Calculated properties

Compound & Symmetry & Functional & Remark & Result \\
\hline
PdPtAg10 & C2/m & EAM (force field) & - & bulk elastic modulus 109 GPa \\
ordered MgSiP0.5SbAs0.5 & C2 & r2SCAN+rVV10 & - & CBM effective mass 0.24 m₀ \\
ZnAl2GeN4 & Pm & HSE06 & - & atomic volume 11 A^3/atom \\
Cs2Ba2BiSb & P-4m2 & PBEsol & - & CBM effective mass 0.22 m₀ \\
CsLiMnTe2 & I-4m2 & r²SCAN & not the ground state & E_form -1.1 eV per atom \\
IrPd5As & P4/mmm & PBEsol & - & DOS near EF (about ±0.2 eV) 1.123 states/eV per atom; spin polarization ratio near the Fermi energy -28.29 %; polycrystalline shear modulus in the Voigt-Reuss-Hill approximation 56.26 GPa; E_VRH 154.3 GPa; single-crystal elastic constant C11 251.6 GPa; single-crystal elastic constant C12 188.8 GPa \\
ordered Ta2.5Nb1.5Pt & Amm2 & r²SCAN & - & DOS near EF (about ±0.4 eV) 0.987 states/eV per atom; maximum zone-centre phonon frequency ω_max of the modelled cell 223.7 cm⁻¹; ΔE_mix vs. Fmmm Ta4Pt and Fmmm Nb4Pt 1.146 meV/atom \\
ordered ZrAsTe0.5Se0.5 & Imm2 & rev-vdW-DF2 & - & atomic volume 22 A^3/atom \\